crystal & case & functional & remark & median energy of its other sites above the most stable [eV] \\
\hline
additional H atom in a-Ti$_{37}$Al$_{27}$C$_{36}$ & averaged over structural models & r2SCAN on a learned potential's geometries & a learned potential made the glass; too high, as those sites weren't relaxed in DFT & 1.20 \\
additional C atom in a-Ta$_2$N & averaged over structural models & r2SCAN on a learned potential's geometries & a learned potential made the glass; too high, as those sites weren't relaxed in DFT & 2.72 \\
additional F atom in a-TiSi & averaged over structural models & r2SCAN on a learned potential's geometries & a learned potential made the glass; too high, as those sites weren't relaxed in DFT & 1.63 \\
additional H atom in a-Pd$_{78}$Cu$_6$Si$_{16}$ & averaged over structural models & r2SCAN on a learned potential's geometries & a learned potential made the glass; too high, as those sites weren't relaxed in DFT & 0.29 \\
additional H atom in a-Ta$_2$N & averaged over structural models & r2SCAN on a learned potential's geometries & a learned potential made the glass; too high, as those sites weren't relaxed in DFT & 0.72 \\